DFT results

formula	space group	system	functional	remark	surface energy per unit area [J/m^2]
nickel disilicide(100) surface	I4/mcm, tetragonal	8.2 Å thick	r²SCAN	-	1.29
TaSiC2	P3m1	(11-20) surface, 4.8 Å film	PET-OMat-S (machine-learned potential)	-	1.84
WMoSi4	C2/m	(100) surface, 7.8 Å film	GGA-PBEsol	-	2.67
ZrWC(11-20) surface	P3m1, trigonal	6.2 Å thick	GGA-PBEsol	-	2.93
Fe3Sn(0001) surface	P63/mmc, hexagonal	6.4 Å thick	r²SCAN	doubtful: it includes the strain energy of another functional's geometry	1.46
NbWCN(11-20) surface	P3m1, trigonal	7.3 Å thick	GGA-PBEsol	-	3.55
ordered Sc0.6Al0.4N(010) surface	Immm, orthorhombic	8.8 Å thick	GGA-PBEsol	-	1.19
Te8Se	C2	(100) surface, 7.4 Å film	GGA-PBE	doubtful: it includes the strain energy of another functional's geometry	0.07